Calculated properties

Crystal  Symmetry  Theory  Result
La6In2O (lanthanum indium oxide)  No. 225  r²SCAN  magnetic moment 0.00 μB per atom
monoclinic double perovskite La2MgHfO6  -  r²SCAN  mean Bader basin volume (La) 18.0 Å³; mean Bader basin volume (Mg) 4.6 Å³; mean Bader basin volume (Hf) 9.6 Å³; mean Bader basin volume (O) 13.5 Å³
intermetallic Ti2Nb8Mo  No. 12  r²SCAN  colour CIELAB (L*) 79; colour CIELAB (a*) 2; colour CIELAB (b*) 0.00; colour CIELAB (C*) 2
rubidium neodymium tetraphosphate (RbNdP4O12)  No. 15  r²SCAN shifted to the HSE06 gap  refractive index at long wavelengths 1.60; electronic permittivity 2.57; refractive index at 589 nm 1.61; birefringence at long wavelengths 0.026; birefringence at 589 nm 0.027; Abbe number 78
intermetallic Ca2RhGa3  No. 166  r²SCAN  resistivity times mean free path along worst axis 15.5 ×10⁻¹⁶ Ω m²
Cu2MnAsO6  No. 1  r²SCAN+U  Curie Weiss temperature -8.8 K
intermetallic HfAuZn  No. 194  r²SCAN  interband ε2 (3 eV) 12; interband ε2 (5 eV) 8.2
Y2ZnC (yttrium zinc carbide)  No. 194  r²SCAN  unscreened plasma energy of free electrons 2.69 eV; least unscreened plasma energy over polarisations 0.30 eV; lowest plasmon 12.12 eV; sunlight absorbed by an opaque piece 50 %; daylight through a 10 nm film 31 %; width of hyperbolic range 0.03 eV
La8CuSi2  C2/m  r²SCAN  electrons per atom (filled shells, Si 3p) 2.8; band centre from the Fermi level (filled shells, Si 3p) -2.08 eV
intermetallic Ag2Au3Ga2  No. 12  r²SCAN  nearest neighbours (Au–Ga) 2.55 Å; nearest neighbours (Ag–Ga) 2.82 Å
V2Ni5Ir2  P-1  r²SCAN  states at Fermi level with spin-orbit coupling 0.99 per eV per atom; cohesive energy with spin-orbit coupling 5.20 eV/atom
Y2FeIr4Si3 (yttrium iron iridium silicide)  No. 115  r²SCAN  magnetic moment 0.00 μB per atom